formula	symmetry	system	method	Voronoi atomic spin population ρ [electrons]
diamond cubic Si	Fd3̄m	As–vacancy pair (E center) (As_{Si}–V_{Si}), charge 0, spin 1/2, about Cs symmetry, nucleus: Si with 4 Si at 2.35 to 2.36 Å, 3.83 Å from the atom with the most spin, mean of 2 alike	PBEsol on HSE06 geometries	0.035
β-SiC	-	N at an interstitial site (Nᵢ), 3C polytype, charge 0, spin 1/2, about C2v symmetry, nucleus: Si with 1 N at 1.70 Å and 3 C at 1.85 to 1.90 Å, 2.52 Å from the atom with the most spin, mean of 2 alike	r²SCAN on HSE06 geometries	0.020
monoclinic HfO₂	-	Co at an interstitial site (Coᵢ), charge +1, spin 1, about Ci symmetry, nucleus: Hf with 7 O at 2.04 to 2.24 Å, 3.79 Å from the atom with the most spin, mean of 2 alike	r²SCAN on HSE06 geometries	0.003